Computed values

r²SCAN+rVV10 gives the band of the antisymmetric deformation of CH3 bonded to N (8 modes per cell) at the reacting site after the step O-Mo(NMe2)3* → O-MoH(NMe2)2* + MeN=CH2 (earlier: Mo(NMe2)4 binds at O-H and loses NMe2 as HNMe2) on low-cristobalite SiO2(101) (single-silanol coverage: 4.9 nm⁻²) (1.6 nm² cell) (remark: such values missed their lab check in r2SCAN+rVV10; the product may have lower forms) an intensity-weighted average harmonic wavenumber of 1467 cm^-1 and a harmonic wavenumber after deuteration (H → D) of 1056 cm^-1.